First-principles data

Formula & Space group & Case & Functional & Result \\
\hline
ScAl$_7$N$_8$ & Cm & $\mathrm{Co_{Sc}}$, alloy with an ordered atomic arrangement & r2SCAN meta-GGA & Bader charge on Co for defect charge state q = +2 1.31 e; Bader charge on Co for defect charge state q = 0 1.34 e; Bader charge on Co for defect charge state q = -1 1.07 e \\
alpha-germanium monotelluride & - & $\mathrm{Co_{Ge}}$ & r2SCAN+rVV10 & Bader charge on Co for defect charge state q = 0 0.61 e; Bader charge on Co for defect charge state q = -1 0.39 e; Bader charge on Co for defect charge state q = -3 -0.18 e \\
zincblende aluminium phosphide & F$\bar{4}$3m & $\mathrm{Co_{i}}$ & r2SCAN meta-GGA & Bader charge on Co for defect charge state q = +2 0.53 e; Bader charge on Co for defect charge state q = +1 0.17 e; Bader charge on Co for defect charge state q = 0 0.06 e; Bader charge on Co for defect charge state q = -1 -0.19 e \\
boron carbide & Cm & $\mathrm{Co_{i}}$ & r2SCAN meta-GGA & Bader charge on Co for defect charge state q = +2 0.74 e; Bader charge on Co for defect charge state q = +1 0.49 e; Bader charge on Co for defect charge state q = 0 0.20 e; Bader charge on Co for defect charge state q = -1 0.07 e \\
sapphire (aluminum oxide) & - & $\mathrm{Co_{Al}}$ & r2SCAN meta-GGA & Bader charge on Co for defect charge state q = +2 1.76 e; Bader charge on Co for defect charge state q = +1 1.69 e; Bader charge on Co for defect charge state q = 0 1.49 e; Bader charge on Co for defect charge state q = -1 1.34 e; Bader charge on Co for defect charge state q = -2 0.75 e \\